Computed values

compound & case & functional & remark & (+1/0) charge transition level above the VBM of Al$_{0.25}$Ga$_{0.75}$N [eV] \\
\hline
H interstitial near Si$_3$N$_4$ on both polar faces of Al$_{0.25}$Ga$_{0.75}$N & 5.0 Å into the amorphous Si3N4 from interface 1, the metal face, (0001), of Al0.25Ga0.75N against Si3N4, bonded to 1 N at charge +1, bonded to 1 Si at charge -1 & TASK & one site in one model; one charge is only metastable; its depth differs with its charge; the same calculation in HSE06 missed its lab check & 4.41 \\